Simulation summary

Compound  Symmetry  System  Functional  Remark  Result
tetragonal Fe2 Ga1 Pd1 Pt1 Si1  P4mm  -  PBEsol+DMFT  -  computed VBM–CBM gap 0.00 eV
monoclinic Al3 Ga1 Ge2 Rh4  Cm  -  PET-OMat-S (machine-learned potential)  -  transverse elastic wave velocity in the polycrystal 2.551 km s⁻¹; elastic Debye temperature θD 340.4 K
CoPt  I41/amd  (101) surface, 10.0 Å film  HSE06 hybrid DFT  doubtful  electron work function 4.50 eV
LiBa4Ta3O12  Im-3m  neutral Ba vacancy, 40-atom cell  DFT-LDA  -  net μ_spin per cell 2.001 μ_B; largest local spin magnetic moment μ_spin 0.139 μ_B
monoclinic Sn2 Sr5  C2/c  (001) face, film thickness 12.6 Å  r2SCAN meta-GGA  -  nearest-neighbor distance averaged over all atoms 3.354 angstrom; slab thickness between the outermost nuclei 11.36 angstrom; smallest interatomic separation 3.206 angstrom
TiNbW2Al12  Pmmm  neutral Al vacancy (site 1 of 6), 32-atom cell, from the pure elements  r2SCAN meta-GGA  -  defect formation enthalpy ΔHf 0.90 eV
LaHfCo10  Pmmm  neutral Co vacancy (site 3 of 5), 24-atom cell, from the pure elements  PET-OMat-S (machine-learned potential)  -  defect formation enthalpy ΔHf 1.05 eV
KAgO2  Pmmm  neutral Ag vacancy, 32-atom cell, from the pure elements  r2SCAN+D3(BJ)-ATM  -  defect formation enthalpy ΔHf 4.18 eV
AgAl7  R-3m  -  DFT (PBEsol)  -  B0 89 GPa
tetragonal ordered ZnS0.25Se0.75  P-4m2  substitutional tellurium impurity at the selenium site (site 2 of 2), 1 in every 12 substituted  HSE06 hybrid DFT  -  computed width of the largest electronic gap close to EF 2.341 eV; computed energy of the lowest unoccupied state relative to the highest occupied state 2.341 eV
monoclinic S6 Se2 Sn3 Ta1  Pm  -  vdW-DF2  -  electronic DOS in a window of about ±0.4 eV centered on the Fermi energy 0.182 states/eV per atom
Y2PtTe  -  (11-20) film, about 10 Å thick (on the ordered crystal's own axes), with Pd for the outermost Pt  HSE06 hybrid DFT  -  electronic DOS in a window of about ±0.2 eV centered on the Fermi energy 0.439 states/eV per atom
tetragonal Cu1 N2 Na5  I4/mmm  -  MACE-MPA-0 (machine-learned potential)  -  B0 29 GPa
tetragonal Co1 In5 Sc1  P4/mmm  neutral missing indium atom (11-fold site), 28-atom supercell, referenced to the pure elements  r2SCAN meta-GGA  -  defect formation enthalpy ΔHf 0.92 eV
rhombohedral Cs1 La1 Te2  R3m  -  DFT (PBEsol)  -  average volume per atom 41.8 A^3/atom
BaSrHf2O6  Pm  -  HSE06 hybrid DFT  -  computed VBM–CBM gap 4.94 eV
tetragonal Al1 O2 S1 Y1  P4mm  -  r2SCAN meta-GGA  -  formation energy per atom -3.08 eV atom⁻¹
SrLaCu2Ga12  I4/mmm  -  r2SCAN meta-GGA  -  formation energy per atom -0.39 eV atom⁻¹
Mn3CoSi4  R3  Ir substituting for Co, 1 in 4  DFT (PBEsol)  -  substitutional energy 0.06 eV
trigonal Ge2 Sb2 Se5  P-3m1  ultrathin sheet, 2 layers thick  HSE06@PBE  -  VBM depth below vacuum 5.10 eV
cubic F6 Ga1 Y1  Fm-3m  neutral missing gallium atom, 32-atom supercell, referenced to the pure elements  SevenNet-l3i5 (machine-learned potential)  -  defect formation enthalpy ΔHf 14.14 eV
monoclinic As5 B4 In2 Sb1  Cm  -  HSE06 hybrid DFT  doubtful: it includes the strain energy of another functional's geometry  formation energy per atom 0.16 eV atom⁻¹
cubic Cd1 Lu1 Ni4  F-43m  neutral missing nickel atom, 24 atoms/cell  DFT-LDA  -  electronic DOS in a window of about ±0.4 eV centered on the Fermi energy 0.925 states/eV per atom
monoclinic Ca5 S6 Sr1  C2/m  (010) face, film thickness 6.0 Å  HSE06 hybrid DFT  -  computed Eg^dir 2.260 eV